Calculated properties

compound & space group & theory & absorption cross section per unit volume of a small sphere in water from 400 to 700 nm [μm²/μm³] & absorption cross section per unit volume of a small sphere in water from 700 to 1350 nm [μm²/μm³] \\
\hline
CrIrPt2 & P4/mmm & DFT-r2SCAN & 9.2 & 3.7 \\
Ca2 Ge4 Pd3 Sn1 & P$\bar{4}$m2 & DFT-r2SCAN & 19 & 6.7 \\
Ge4 Hf3 Sc1 & Pm & DFT-r2SCAN & 13 & 5.1 \\
B2 TiRu & Pm-3m & DFT-r2SCAN & 6.3 & 2.7 \\
Ge1 Mo1 Ti1 & Pmmn & DFT-r2SCAN & 11 & 4.2 \\
Zr4SiAs & P4/mcc & DFT-r2SCAN & 14 & 4.4 \\
Y3NiIn5 & P-62m & DFT-r2SCAN & 13 & 4.5 \\
Al1 Ba2 Ge3 & Pmm2 & DFT-r2SCAN & 15 & 12 \\
Cu4 Ge2 Sc2 Si2 Y1 & Immm & DFT-r2SCAN & 11 & 4.9 \\
Ca1 Ir1 Pd1 Si2 & I$\bar{4}$m2 & DFT-r2SCAN & 25 & 5.4 \\
Hf1 In3 & I4/mmm & DFT-r2SCAN & 7.7 & 3.4 \\
Ag2 Au6 Pt1 & C2/m & DFT-r2SCAN & 26 & 4.1 \\
TaW3B4 & Pmm2 & DFT-r2SCAN & 16 & 3.9 \\
Hf1 Sc1 Se3 & C2/m & DFT-r2SCAN & 7.1 & 15 \\
Al1 Hf2 W1 & P4/mmm & DFT-r2SCAN & 9.0 & 5.0 \\
Ga2 Ge1 Sr1 Zn1 & Imm2 & DFT-r2SCAN & 11 & 5.2 \\